Calculated properties

Calculations on Ag2FeBr4 (Cmmm, no. 65) with hybrid DFT (HSE06) (remark: doubtful: the cells may be in different spin or electronic states, so their differences needn't come from the stated change) yield a theoretical electronic band gap of 2.28 eV.
Calculations on Ti4S5Te3 (P3m1) (-1.2% uniaxial strain along [11-20]) with r²SCAN+D3(BJ) (remark: without LO-TO splitting) yield an ω_max(Γ) of 377 cm⁻¹.
Calculations on CuSiSO2 (Pmc21) with r²SCAN+D3(BJ) yield a DOS near EF (about ±0.4 eV) of 0.227 states/eV per atom, a spin polarization near EF of -56.25 %, a VRH shear modulus G of 21.36 GPa, an E_VRH of 54.03 GPa, a maximum zone-centre vibrational frequency of the computational cell of 959.7 cm⁻¹ and a max. atomic spin moment ms of 0.273 Bohr magnetons.
Calculations on ZrSe2Br2 (C2/m, no. 12) ((001) in-plane biaxial strain of -3.6%) with HSE06+D3 yield a longest Zr bond length in the first coordination shell of 2.781 Å.
Calculations on Ti3CN2 (Immm, no. 71) with PET-OMat-S (machine-learned potential) yield an E_f of -1.51 eV/atom.
Calculations on BaTaNbO6 (Cm, no. 8) with r²SCAN+rVV10 yield an effective mass of electrons of 1.30 m₀.
Calculations on Mg2Hg2STe3 (Pmm2, no. 25) with DFT (PBEsol) yield a theoretical smallest direct gap of 0.364 eV.
With hybrid DFT (HSE06), we obtain for cubic Laves phase ZrCo2 (uniaxial [001] strain of +0.8%) a theoretical electronic band gap of 0.00 eV.
Calculations on Be4S3O (P-43m, no. 215) with DFT (LDA) yield a lowest optical phonon frequency at Γ (imaginary shown as negative) of 241.5 cm⁻¹, a relative permittivity εr (electronic contribution, averaged over directions) of 5.292, a polarization-averaged long-wavelength refractive index of 2.300 and a linear birefringence (e-ray index minus o-ray index) of 0.000.
With vdW-DF-C09, we obtain for Sc4La (I4/m, no. 87) a volume of 25.5 Å³/atom.
With DFT (PBEsol), we obtain for Ca3GeO (Imma, no. 74) (remark: without LO-TO splitting) an ω_max(Γ) of 381 cm⁻¹.
With hybrid DFT (HSE06), we obtain for Li2GeS3 (Cc) a theoretical smallest direct gap of 3.675 eV and a direction-averaged hole mass mh (harmonic mean) of 0.808 m₀.
Calculations on ordered ZnS0.25Se0.75 (P-4m2, no. 115) with DSH yield a theoretical smallest direct gap of 3.144 eV.
Calculations on MgNbCu4 (F-43m, no. 216) with DFT (r2SCAN) yield a DOS near EF (about ±0.2 eV) of 0.735 states/eV per atom.
Calculations on SnSi3GeO9 (C2, no. 5) with HISS yield a volume of 11.6 Å³/atom.
With DFT (PBEsol), we obtain for ZrTiAg2Cu2In2 (P-4m2, no. 115) (in the ZrTiPd2Cu2In2 lattice) a phonon-limited basal-plane resistivity at 300 K of 21.79 μΩ cm, a phonon-limited electrical resistivity ρc at 300 K of 20.77 μΩ cm, an electron-phonon coupling parameter of 0.313 and an electron MFP at 300 K of 6.441 nm.
With DFT (PBEsol), we obtain for Pb2HfSnO6 (Imm2, no. 44) an E_f of -1.94 eV/atom.
Calculations on NaSrInF6 (P312, no. 149) with DFT (PBEsol) yield a low-frequency dielectric constant of 6.6.
Calculations on LiZrSe2 (P-3m1, no. 164) (uniaxial [0001] strain of +1.5%) with DFT (PBEsol) yield a lowest optical phonon frequency at Γ (imaginary shown as negative) of 143.4 cm⁻¹.
With WC, we obtain for indium monophosphide (uniaxial [110] strain of +1.6%) a theoretical smallest direct gap of 0.363 eV. As measured, unstrained InP (cubic (-43m), F-43m) has a band gap of 1.35 eV.
With SevenNet-l3i5 (machine-learned potential), we obtain for TaNb2Rh3 (P4/mmm, no. 123) an elastic stiffness c44 of 63.38 GPa, a Hill-averaged Poisson ratio of 0.409, an isotropic aggregate VP of 5.002 km s⁻¹, a polycrystalline transverse sound velocity of 1.960 km s⁻¹ and a θD^el of 262.1 K.
Calculations on Mg3Nb2O8 (R-3m, no. 166) with DFT (r2SCAN) yield a density ρ of 4.133 g/cm³, an average distance from each atom to its closest neighbor of 1.907 Å, a unit-cell parameter a of 6.089 Å, a unit-cell parameter c of 14.52 Å and a mean bond length between the Nb site and its 4 nearest neighbours of 1.859 Å.
Calculations on V2NbMo (P4/mmm) (on the lattice of V2NbFe) with DFT (PBEsol) (remark: without LO-TO splitting) yield an ω_max(Γ) of 324 cm⁻¹.
Calculations on Ag2CdSiSTe3 (Cm) with PBEsol+U (remark: doubtful) yield a direction-averaged hole mass mh (harmonic mean) of 0.488 m₀.